Computed values

When a c-hafnium(IV) nitride(310) slab is calculated with r²SCAN, the specific surface energy is 2.29 J/m².
We ran r²SCAN on the (011) facet of Mg4NiMn3O8 (magnesium nickel manganese oxide) [C222, orthorhombic] and found that its specific surface energy is 0.93 J/m².
We ran r²SCAN+rVV10 on the (11-21) facet of GaSn4Sb (gallium tin antimonide) [P63mc, hexagonal] and found that its specific surface energy is 0.68 J/m².
We ran r²SCAN on the (013) facet of TiNiGe (titanium nickel germanide) [Pnma, orthorhombic] (without spin polarization) and found that its specific surface energy is 2.08 J/m².
We ran r²SCAN on the (001) facet of Ta14NbRh intermetallic [Cmmm, orthorhombic] and found that its specific surface energy is 2.49 J/m².
We ran r²SCAN on the (0001) facet of TmFe2Te4 (thulium iron telluride) [P-3m1, trigonal] and found that its specific surface energy is 0.03 J/m².
When the (10-11) facet of Nb2V3Ge (niobium vanadium germanide) [R-3m, rhombohedral] is calculated with PBEsol, the specific surface energy is 2.51 J/m².
We ran r²SCAN+rVV10 on a GeSbTe3(0001) slab [R3m, rhombohedral] and found that its specific surface energy is 0.19 J/m².
When the (311) facet of ZrMnNi intermetallic [Amm2, orthorhombic] is calculated with r²SCAN, the specific surface energy is 2.02 J/m².
We ran PBEsol on the (010) facet of Co2Ni2PdAs (cobalt nickel palladium arsenide) [Cmcm, orthorhombic] and found that its specific surface energy is 1.02 J/m².
When the (001) surface of Nb15Al3Sn2 [P2/m] is calculated with r²SCAN, the specific surface energy is 2.15 J/m².
We ran r²SCAN on the (311) surface of ZrNi2 [Fd-3m] (no spin) and found that its specific surface energy is 2.12 J/m².
We ran r²SCAN on the (111) facet of CoNiGaAs (cobalt nickel gallium arsenide) [Pmn21, orthorhombic] and found that its specific surface energy is 1.46 J/m².
We ran r²SCAN on the (102) surface of Be3Zn3P4 [Pmm2] and found that its specific surface energy is 0.53 J/m².
We ran r²SCAN+rVV10 on the (01-12) facet of La3BiS3 (lanthanum bismuth sulfide) [R3c, rhombohedral] and found that its specific surface energy is 0.85 J/m².
We ran r²SCAN on the (112) facet of Fe6CoRh2 intermetallic [I4/mmm, tetragonal] and found that its specific surface energy is 2.59 J/m².